Calculated properties

[r²SCAN] Cu3Al in Immm: stiffness coefficient c44 = 90.8 GPa, stiffness coefficient c55 = 95.8 GPa, stiffness coefficient c66 = 111 GPa
[r²SCAN] EuAl₃(BO₃)₄ in C2, monoclinic: stiffness coefficient c11 = 289 GPa, stiffness coefficient c12 = 196 GPa, stiffness coefficient c13 = 136 GPa, stiffness coefficient c22 = 359 GPa, stiffness coefficient c23 = 134 GPa, stiffness coefficient c33 = 289 GPa